Crystal  Symmetry  Case  Theory  Result
Cr3Si-type Nb3Pt  -  Ni_Pt defect, 25% Ni substitution  r²SCAN  length of lattice vector a 5.147 Å; mean distance between the dopant and its 12 nearest neighbours 2.833 Å; ΔV_atom/V_atom -1.361 %
tetragonal MnNbPt14  P4/mmm  Pd_Pt defect (site 1 of 5), substituted fraction x = 1/28  PBEsol  length of lattice vector a 5.525 Å; lattice parameter c 7.845 Å; mean distance between the dopant and its 12 nearest neighbours 2.792 Å; ΔV_atom/V_atom -0.136 %